First-principles data

hexagonal diamond elemental silicon in P6_3/mmc, substitutional Au atom (AuSi), site fraction 1/48
functional: HSE06
substitution energy: 1.97 eV

Sc3GeN2 in P6_3/mmc, O atom occupying a N lattice site (ON), site fraction 1/12
functional: PBEsol
remark: doubtful
substitution energy: -2.23 eV

Ba2IrCuO6 in Fm-3m, Ni substituting for Cu, 1 in 4
functional: vdW-DF2
remark: doubtful: it includes the strain energy of another functional's geometry
substitution energy: -1.37 eV

ZrHfS2Se2, As atom occupying a S lattice site (AsS) (next to 2 Hf and 1 Zr) in a sheet, site fraction 1/12
functional: PBEsol
remark: doubtful
substitution energy: 2.50 eV

orthorhombic zinc silicon nitride, Mn atom occupying a Si lattice site (MnSi), site fraction 1/8
functional: PET-OMat-S (machine-learned potential)
substitution energy: 3.82 eV

AlGa2BP4 in P3m1, Si atom occupying a P lattice site (SiP) (next to 1 Al and 3 Ga), site fraction 1/16
functional: LDA
remark: doubtful: it includes the strain energy of another functional's geometry
substitution energy: 1.74 eV

Y2Cu2Te in P-6m2, Fe substituting for Cu (site 2 of 2), 1 in 12
functional: HSE06
substitution energy: 0.97 eV

Fe2Pt in Fd-3m, Ir substituting for Pt, 1 in 8
functional: PBEsol
substitution energy: 0.43 eV

SrAl2Te4 in Cccm, Sn substituting for Al, 1 in 8
functional: r2SCAN
substitution energy: 1.59 eV

Mg3Ge2 in P4_32_12, Si atom occupying a Ge lattice site (SiGe), site fraction 1/16
functional: HSE06
remark: doubtful: it includes the strain energy of another functional's geometry
substitution energy: 0.32 eV

Pt2Al3 in P-3m1, Pb substituting for Pt, 1 in 18
functional: PET-OMat-S (machine-learned potential)
substitution energy: 4.58 eV

Ti5Si3 in P63/mcm, Sn substituting for Si, 1 in 12
functional: HSE06
substitution energy: 1.60 eV

ZnIn4Ga5 in P1, Cd substituting for Ga (site 1 of 5), 1 in 15
functional: HSE06
substitution energy: 0.21 eV

Be3CdZn2Te6 in P3m1, Br substituting for Te (site 2 of 6), 1 in 24
functional: PBEsol
substitution energy: 0.82 eV

chalcopyrite silver selenogallate, Nb atom occupying a Ga lattice site (NbGa), site fraction 1/8
functional: r2SCAN
substitution energy: 0.86 eV

Pt2BaAs2 in I4/mmm, P atom occupying an As lattice site (PAs), site fraction 1/10
functional: HSE06
remark: doubtful: it includes the strain energy of another functional's geometry
substitution energy: -0.14 eV

V3Al2C in P4132, N substituting for C, 1 in 4
functional: PET-OMAD-S (machine-learned potential)
substitution energy: -1.66 eV

L12 AgPt3, Ir atom occupying an Ag lattice site (IrAg), site fraction 1/8
functional: r2SCAN+SOC
substitution energy: 0.07 eV

AgNi6S8 in R-3, Cl atom occupying a S lattice site (ClS) (next to 1 Ag and 3 Ni), site fraction 1/16
functional: PET-MAD-S 1.6 (machine-learned potential)
substitution energy: -0.13 eV

TiAg2Li2S4 in I-42m, Zr atom occupying a Ti lattice site (ZrTi), site fraction 1/4
functional: vdW-DF-C09
remark: doubtful: it includes the strain energy of another functional's geometry
substitution energy: -0.24 eV

CuLaMg4 in P-62m, Ag atom occupying a Mg lattice site (AgMg) (next to 2 Cu, 2 La and 8 Mg), site fraction 1/24
functional: MACE-MPA-0 (machine-learned potential)
substitution energy: -0.23 eV

ordered GaAs0.25Sb0.75 in P-4m2, Al atom occupying a Ga lattice site (AlGa) (next to 2 As and 2 Sb), site fraction 1/16
functional: MACE-MPA-0 (machine-learned potential)
substitution energy: -0.13 eV

GeBi2Te4 in R-3m, Co atom occupying a Bi lattice site (CoBi), site fraction 1/8
functional: BEEF-vdW
substitution energy: 1.42 eV

Ni5CoMn2 in P4/mmm, Mo atom occupying a Mn lattice site (MoMn) (next to 12 Ni), site fraction 1/8
functional: PBEsol
substitution energy: -0.12 eV